First-principles data

formula & symmetry & theory & result \\
\hline
MgPtSn & P42/mmc & DFT-r2SCAN & volumetric mass density 8.96 g/cm^3; cohesive energy (E_coh) 4.27 eV per atom; D(E_F) 0.401 per eV per atom \\
Li2PdI6 & C2/m & r2SCAN+rVV10 & volumetric mass density 4.75 g/cm^3; energy above the convex hull of competing phases 92 meV per atom; cohesive energy (E_coh) 2.41 eV per atom \\
ZrSiSe4 & Cmc21 & r2SCAN+rVV10 & volumetric mass density 5.04 g/cm^3; cohesive energy (E_coh) 4.52 eV per atom \\
HgTaS2 & P-6m2 & r2SCAN+rVV10 & volumetric mass density 8.62 g/cm^3; cohesive energy (E_coh) 4.70 eV per atom; D(E_F) 0.476 per eV per atom \\
Th3Ni3Sb4 & I-43d & DFT-r2SCAN & volumetric mass density 10.15 g/cm^3; energy above the convex hull of competing phases -184 meV per atom; cohesive energy (E_coh) 5.20 eV per atom \\
(NO2)H4F5 & I-4 & optB86b-vdW & volumetric mass density 1.81 g/cm^3; energy above the convex hull of competing phases 6 meV per atom \\
AgAuAl2Te4 & I-4 & DFT-r2SCAN & volumetric mass density 5.95 g/cm^3; energy above the convex hull of competing phases 24 meV per atom; cohesive energy (E_coh) 3.21 eV per atom \\
Tl2Ac2SnTe5 & Cm & r2SCAN+rVV10 & volumetric mass density 7.08 g/cm^3; energy above the convex hull of competing phases 36 meV per atom; cohesive energy (E_coh) 3.94 eV per atom \\